Simulation summary

Task: estimate the r2SCAN meta-GGA result for a free-standing 1.14 nm thick (001) film of TaP (I41md) (8 atomic layers, unlike faces with the top one Ta-terminated, with 9 O atoms/nm² adsorbed in an ordered layer on the top face, 300 K, current along the less conductive in-plane <100> axis) (remark: not checked against measurements).
Answer: ballistic conductance per width G/W at -0.2 eV relative to the Fermi level 5.38 G₀/nm, ballistic conductance per width G/W at -0.1 eV relative to the Fermi level 4.92 G₀/nm, ballistic conductance per width G/W at +0.1 eV relative to the Fermi level 3.55 G₀/nm and ballistic conductance per width G/W at +0.2 eV relative to the Fermi level 3.37 G₀/nm

Q: What does PBE0-D3(BJ)//ωB97X-D3(BJ) give for the gas-phase dissociative ionization e⁻ + SbH2(OSiMe3) → SbH(OSiMe3) + H⁺ + 2 e⁻ (remark: not checked against measurements)?
A: The thermochemical reaction threshold ΔE(0 K) is 16.25 eV.

Task: estimate the r2SCAN meta-GGA result for an In atom (bonded to 5 O; 3.19 Å from the defect) at an O vacancy with one H 2.8 Å away (charge -1; as H on metal; the missing O was bonded to 3 In; the metals nearest to the vacant site are In at 1.9 Å, In at 2.0 Å, In at 2.5 Å, In at 3.1 Å and In at 3.2 Å) in amorphous indium gallium zinc oxide with an atomic ratio of In:Ga:Zn = 4:2:3 (remark: such values missed their lab check, which had only other elements; a learned potential made the glass; metals trap two of the electrons, and in HSE06 such forms are almost never as stable as charge +1).
Answer: ¹¹⁵In NMR quadrupolar coupling parameter C_Q 86 MHz and asymmetry parameter η of the electric field gradient tensor 0.70

Task: estimate the ωB97M(2) with measured sublimation enthalpies result for WBr5(g) + 5/4 CH3OH(g) → W(s) + 5/4 CO(g) + 5 HBr(g) (remark: the same calculation in ωB97M-V missed its lab check).
Answer: enthalpy of reaction at 298 K 1.89 eV

Q: What does LAK on r2SCAN geometries give for an O atom (bonded to 3 Ga at 1.84 to 1.96 Å) in amorphous indium gallium zinc oxide with an atomic ratio of In:Ga:Zn = 1:3:2 (melt-quench model no. 8, without defects) (remark: such values missed their lab check; a learned potential made the glass)?
A: The C_Q(¹⁷O) is 3.80 MHz.

Task: estimate the r2SCAN+rVV10//rev-vdW-DF2 result for Ni(CH3CH(CH3)NC(CH3)NC(CH3)CH3)(iPr-amd) adsorbed on Al-terminated Ni2Al3(10-11) (iPr-amd: N,N'-diisopropylacetamidinate) (remark: the same calculation in rev-vdW-DF2 missed its lab check; some starts fell apart, so it may be short-lived).
Answer: energy of formation from Ni(s), CH4(g), NH3(g) and H2(g) 11.96 eV

Task: estimate the DFT (PBEsol) result for the band of the O-H stretch of hydrogen-bonded OH bonded to Hf and Si (one mode per cell) at the reacting site before the step O-HfCl3* + HCOOH → O-HfCl2(O2CH)* + HCl (earlier: HfCl4 binds at O-H and loses Cl as HCl) on hydroxylated α-cristobalite SiO2(101) (single silanols, 4.9 OH/nm²) (simulation cell of 1.6 nm²).
Answer: avg. bond length (stretching bonds) 0.998 Å

Q: What does r2SCAN+rVV10 give for free-standing α-Ga2O3 in the corundum structure (R-3c, (10-10) slab, thickness = 10 cation layers) (indexed with a = 5.0 Å, b = 5.0 Å, c = 13.4 Å, no adsorbates) (remark: not checked against measurements)?
A: The surface stress along the 4.99 Å cell edge (tensile positive) is 0.93 N/m, the surface stress f⊥ (perpendicular to the 4.99 Å cell edge, positive for tension) is -0.84 N/m and the surface shear stress magnitude along the 4.99 Å cell vector is 0.01 N/m.

Task: estimate the HSE06 hybrid DFT result for the Cl_{O}-Ga_{Zr} associate in monoclinic ZrO2 (P21/c, #14) (charge +1, spin 1/2, on the O site with 3 Zr at a mean 2.09 Å, about C1 symmetry, nucleus: Ga with 4 O at 1.89 to 2.07 Å and 1 Cl at 2.34 Å, part of the defect, 2.57 Å from the atom with the most spin) (remark: this charge is never the stable one; the isotropic part lacks core polarization).
Answer: ⁶⁹Ga principal hyperfine coupling constant (smallest in magnitude) -26.8 MHz, intermediate-magnitude principal value of the ⁶⁹Ga hyperfine tensor -28.8 MHz and largest-magnitude principal value of the ⁶⁹Ga hyperfine tensor -29.0 MHz

Task: estimate the rev-vdW-DF2 result for the band of the symmetric Hf-O stretch of OH bonded to two Hf (2 modes per cell) at the reacting site before the step O-H* + O-Hf(OH)3* → (O)2Hf(OH)2* + H2O (earlier: HfCl4 binds at O-H and loses Cl as HCl, then H2O replaces the grafted group's Cl with OH, releasing HCl (three times)) on hydroxylated monoclinic HfO2(-111), with 2.3 terminal OH and 2.3 bridging OH per nm² (1.3 nm² cell) (remark: such values missed their lab check in r2SCAN+rVV10; less sure, as it couples to atoms that were held).
Answer: intensity-weighted mean harmonic frequency 480 cm^-1

Task: estimate the harmonic transition-state theory on optB88-vdW//rev-vdW-DF2 result for the reaction Ti(N(CH3)2)2Cl2* → Ti(N(CH3)2)2Cl* + Cl* on Si/Ti-terminated Ti5Si3(0001) (remark: the same calculation in rev-vdW-DF2 missed its lab check on barriers; the program warned about an electronic state; the barrier may be far too high, as the path may not begin at the reactant's lowest pose; it probably has a faster way to split).
Answer: log10(kf/s⁻¹) at 200 °C 7.3, log10(kf/s⁻¹) at 300 °C 8.2, log10(kf/s⁻¹) at 400 °C 8.9, log10 of the reverse rate coefficient in s⁻¹ per surface site at 300 °C, for unit coverages of the reacting species -3.6 and log10 of the reactive sticking coefficient at 300 °C 0.0

Task: estimate the HSE06 hybrid DFT result for the La_{Hf}-H_{i} associate in hafnon (HfSiO4) (charge +1, spin 1/2, about C1 symmetry, nucleus: H with 1 O at 0.99 Å and 1 La at 2.64 Å, part of the defect, 6.73 Å from the atom with the most spin) (remark: the defect's images may have set the spin's place).
Answer: A_iso(¹H) 0.01 MHz, axial component b of the ¹H hyperfine tensor (with A∥ = a + 2b) 0.29 MHz and ∫(ρ↑ − ρ↓) dV over the atom's Voronoi cell 0.000 electrons